First-principles data

At the r²SCAN+rVV10 level, triclinic C<sub>12</sub>H<sub>11</sub>CuIN<sub>3</sub>S<sub>2</sub> (P-1) shows an electron occupation of the 1s subshell per hydrogen atom of 0.6, an occupied H 1s band centre relative to the VBM of -7.24 eV, an electron occupation of the 3p subshell per sulfur atom of 3.7, an occupied S 3p band centre relative to the VBM of -4.70 eV, an electron occupation of the 5p subshell per iodine atom of 5.6 and an occupied I 5p band centre relative to the VBM of -2.42 eV.
At the DFT-r2SCAN level, monoclinic LiCaPuF<sub>8</sub> (C2) shows an effective hole mass along a direction tilted 7° from the normal to the a–b plane of 16 m₀, an effective mass of holes in the b direction of 24 m₀ and a hole effective mass m<sub>h</sub>* at 7° from [100] of 34 m₀.
At the DFT-r2SCAN level, Y2CoRhAl (Imm2) shows a heat of formation of -0.59 eV atom⁻¹.
At the DFT-r2SCAN level, Hf6CuBi2 (P-62m) shows a cell volume per atom of 21.6 Å³/atom.
According to DFT-r2SCAN, monoclinic K<sub>2</sub>Li<sub>2</sub>ThO<sub>4</sub> (C2/m) has an effective mass of holes in the b direction of 2.5 m₀, a m* of holes at 3° from the normal to (100) of 3.3 m₀ and a hole eff. mass (3° from c) of 7.6 m₀.
According to DFT-r2SCAN, rhombohedral Ce<sub>8</sub>Re<sub>13</sub>B<sub>12</sub> (R-3m) has a smallest boron–boron separation d<sub>min</sub> of 1.83 Å, a nearest-neighbour Re–B distance of 2.19 Å, a smallest rhenium–rhenium separation d<sub>min</sub> of 2.50 Å and a nearest-neighbour Ce–B distance of 2.80 Å.
At the DFT-r2SCAN level, trigonal Ti<sub>2</sub>Cu<sub>4</sub>Zn<sub>3</sub> (P-3m1) shows a smallest copper–copper separation d<sub>min</sub> of 2.44 Å, a nearest-neighbour Cu–Zn distance of 2.51 Å and a nearest-neighbour Ti–Cu distance of 2.52 Å.
According to DFT-r2SCAN, monoclinic YAu<sub>3</sub>Ga<sub>2</sub> (C2/m) has a mean Bader charge on yttrium atoms of 1.83 e, a mean Bader charge on gold atoms of -0.87 e and a mean Bader charge on gallium atoms of 0.39 e.